DFT results

Hf at the coincidence interface of Ru(0001) with β-Si3N4(0001), substituting on the most open Ru site, one solute atom per 1.58 nm², matched at 25:3 surface cells, rotated by 30°, Si3N4 strained by 2.6% and 2.6%
functional: r2SCAN
remark: not checked against measurements; an idealized interface, with no sites tried inside the Si3N4
segregation energy relative to a substitutional site in bulk Ru (negative = favorable segregation): -1.70 eV

phosphorus segregated at the Ru(0001)∥N-terminated WC-type TaN(0001) coincidence interface, substituting at the most open Ru lattice site, areal density one solute per 1.01 nm², 16:13 cell matching, rotation angle 13.9°, TaN in-plane strains of 2.2% and 2.2%
functional: r2SCAN
remark: not checked against measurements; an idealized interface, with no sites tried inside the TaN
segregation energy relative to a substitutional site in bulk Ru (negative = favorable segregation): -0.26 eV

Rh-doped (101̄2)[12̄10] symmetric tilt GB in hcp Ru, solute on the Ru site 2.9 Å away from the interface plane, boundary area of 0.69 nm² per solute atom
functional: r2SCAN
remark: this method missed its lab check
segregation energy relative to a substitutional site in bulk Ru (negative = favorable segregation): 0.02 eV